chalcopyrite CuAlSe2 (I-42d) (temperature: 300) was studied in r²SCAN+rVV10, where its lattice thermal conductivity in its best direction at 300 K by the Boltzmann equation in r2SCAN equals 6.45 W/(m K), its mean lattice thermal conductivity with one isotope of each element at 300 K by the Boltzmann equation in r2SCAN equals 6.30 W/(m K), its share of the heat-carrying phonons' scattering that is by four-phonon collisions at 300 K by the Boltzmann equation in r2SCAN equals 15.5 %, its free path beyond which half of the heat is carried at 300 K by the Boltzmann equation in r2SCAN equals 163.6 nm, its lattice thermal conductivity along a at 300 K by the Boltzmann equation in r2SCAN equals 6.14 W/(m K) and its lattice thermal conductivity along b at 300 K by the Boltzmann equation in r2SCAN equals 6.14 W/(m K).
Within r²SCAN, the (001) LaRh$_{3}$P surface (#99) is found to have a surface energy of 1.7 J/m2.
SrGeSe$_{2}$ (#14) was studied in r²SCAN+rVV10, where its volume equals 27 Å³/atom.
Sn2P2Se6 (P21/c) was studied in AMSET without the carriers' screening of phonons (r²SCAN's bands fitted to HSE06's, with spin-orbit coupling), where its share of polar phonons in the pure crystal's scattering of holes at 600 K equals 96 %, its ratio of the best axis's peak power factor with holes at 600 K by AMSET to the worst axis's at that doping equals 2.3, its peak power factor with holes at 600 K by AMSET along the best axis equals 5.0 μW/(cm K²), its conductivity with 10¹⁹ holes per cm³ at 600 K by AMSET equals 6 S/cm and its mobility with 10¹⁹ holes per cm³ at 600 K by AMSET equals 4 cm²/(V s).
Within r²SCAN+rVV10, D019 Ti$_{3}$In is found to have a formation energy of -0.2 eV/atom.
pyrochlore Y$_{2}$Ti$_{2}$O$_{7}$ (gap: HSE06, wavelength: 589, thickness: 500) was studied in r²SCAN with independent particles and HSE06's gap, at 589 nm, where its refractive index at 589 nm, if that lies below the direct gap equals 2.24 and its birefringence at 589 nm, if that lies below the direct gap equals 0.000.
Within r²SCAN, PrTa$_{3}$O$_{9}$ (#11) is found to have a formation energy of -3.3 eV/atom.
Na$_{2}$ZnPtO$_{4}$ (#13) was studied in r²SCAN, where its formation energy equals -1.4 eV/atom.